Simulation summary

## InGa3Se4 in P3m1
LDA results
hole effective mass mh* harmonically averaged over directions: 0.129 m_e